First-principles data

compound, symmetry, case, theory, remark, result
α-potassium hydrogen fluoride (112), -, "terminated by F over K2H2F2, from the bulk band edges", DFT-HSE06, -, valence band maximum below the vacuum level 9.12 eV
C2H3KS3, P21/c, "(001) surface, ending in S over H", r2SCAN+rVV10, -, surface energy per unit area 0.19 J/m2
T-YTaO4, I41/a, F on O's site, r2SCAN with HSE06 band edges, -, zero-phonon line energy E_ZPL for capture of a hole by the defect with charge 0 4.92 eV; reorganisation energy λ for hole capture by a centre of charge 0 1.04 eV; mean energy of the phonons coupled to hole capture by a centre of charge 0 74 meV; lower bound on the electron–phonon coupling strength (Huang–Rhys S) for hole capture at defect charge 0 14.0; classical hole capture barrier (q = 0) 3.64 eV; luminescence band maximum for radiative capture of a hole by the defect with charge 0 3.89 eV
α-quartz SiO2, P3221, C on Si's site next to interstitial O, DFT-HSE06, C_Si–O_i(-2) is lower with its parts further apart, metastable transition level ε(-/2-) measured from the VBM 4.67 eV; metastable transition level ε(-/2-) measured down from the CBM 3.12 eV